Computed values

Crystal  Symmetry  System  experimental value  Functional  Remark  Result
Hf₂CuAs₄  P4̄m2  neutral As antisite on the Cu site, 28-atom cell, from the pure elements  -  rev-vdW-DF2  doubtful: it includes the strain energy of another functional's geometry  formation enthalpy 2.42 eV
ZrMnGe  I4/mmm  -  -  r2SCAN meta-GGA  -  atomic volume 17.6 Å^3/atom
LaYSc8Ni10  I4/mmm  -  -  r2SCAN meta-GGA  -  density of electronic states g(E) within roughly 0.4 eV on either side of the Fermi level 0.654 states/eV per atom; mixing energy relative to YSc₄Ni₅ and LaSc₄Ni₅ in the P4/mmm structure 8.106 meV per atom
FeNiSb₆  C2/m  neutral Sb vacancy (site 3 of 4), 32-atom cell, from the pure elements  -  GGA-PBEsol  -  formation enthalpy 2.92 eV
NbSn₃S₈  C2/m  -  -  BEEF-vdW  -  density of electronic states g(E) within roughly 0.4 eV on either side of the Fermi level 0.233 states/eV per atom
Cr₅Fe₃(010) slab  Cmmm  7.9 Å film  -  r2SCAN meta-GGA  doubtful: the cells may be in different spin or electronic states, so their differences needn't come from the stated change  density of electronic states g(E) within roughly 0.2 eV on either side of the Fermi level 0.864 states/eV per atom; spin polarization near the Fermi level -22.35 %; largest atomic spin magnetic moment 2.929 Bohr magnetons
RbTbS₂  R3̄m  substitutional Cs impurity at the Rb site, 1 in 7  -  r2SCANh  doubtful: the k-points may have missed a band edge, or a crossing of bands  theoretical maximum gap around the Fermi energy 3.652 eV; theoretical HOMO-LUMO gap 3.652 eV
Ca₂Pb(100) slab  Pnma  7.4 Å film  bulk Ca2Pb (Pnma): band gap = 0.45 eV (approximate)  HSE06 hybrid DFT  -  theoretical smallest direct gap 0.481 eV
Ti₂PdGe₂  P4/mbm  -  -  GGA-PBEsol  -  atomic volume 15.4 Å^3/atom
Y₅Co₂Si  Fmmm  substitutional La impurity at the Y site (5-fold site), 1 in 20  -  HSE06 hybrid DFT  -  density of electronic states g(E) within roughly 0.4 eV on either side of the Fermi level 0.606 states/eV per atom
Sc₆TeS₄  C2/m  -  -  r2SCAN+SOC  -  density of electronic states g(E) within roughly 0.4 eV on either side of the Fermi level 0.571 states/eV per atom
Ba2Rh  P-3m1  -  -  HSE06 hybrid DFT  doubtful: it includes the strain energy of another functional's geometry  ΔEf -0.25 eV atom⁻¹
CuGeNO(010) slab  Pmc2₁  13.5 Å film  -  r2SCAN meta-GGA  -  theoretical band gap 0.88 eV
SrCaNiZn(112̄0) slab  R3m  8.3 Å film  -  r2SCAN+rVV10  doubtful  density of electronic states g(E) within roughly 0.2 eV on either side of the Fermi level 0.534 states/eV per atom
omega-WB₂  -  substitutional Pd impurity at the W site, 25% Pd  -  BEEF-vdW  -  density of electronic states g(E) within roughly 0.4 eV on either side of the Fermi level 0.243 states/eV per atom
Sc3Pt2In  P4/mmm  (101) surface, 9.4 Å film  -  GGA-PBEsol  -  WF 3.91 eV
Ga8Se3S5  P1  As substituting for Se (site 1 of 3), 1 in 6  -  rVV10  doubtful  substitution energy 1.58 eV
Pb₂Ta₂O₇  C2/m  -  -  GGA-PBEsol  -  ΔEf -2.25 eV atom⁻¹
Mg₃Sc₂Ru  P4/mmm  substitutional Cd impurity at the Mg site (next to 12 Mg), 1 in 27  -  r2SCAN+rVV10  -  substitution energy -0.24 eV
Y₂Cu₆Al(112̄0) slab  P3̄m1  10.7 Å film  -  r2SCAN+SOC  doubtful: it includes the strain energy of another functional's geometry  surface energy σ 1.49 J/m^2
ZrTiPt₂Si₂(010) slab  Pmc2₁  22.3 Å film  -  rev-vdW-DF2  doubtful: it includes the strain energy of another functional's geometry  surface energy σ 2.51 J/m^2
Cd3S2Te  Fdd2  (010) surface, 6.4 Å film  -  r2SCAN meta-GGA  -  ionization energy 5.94 eV
SrTcO₃  C2/m  -  -  GGA-PBEsol  -  theoretical smallest direct gap 0.351 eV
InGa₂Al₃N₆  P31m  substitutional Sn impurity at the Ga site, 1 in 6  -  r2SCAN+D3(BJ)  -  theoretical maximum gap around the Fermi energy 2.288 eV; theoretical HOMO-LUMO gap 0.000 eV